DFT results

We ran HSE06 on a Ge substitutional on P in trigonal RaCd2P2 (P-3m1, No. 164) (site fraction 1/12) and found that its theoretical energy of the lowest unoccupied state relative to the highest occupied state is 0.000 eV.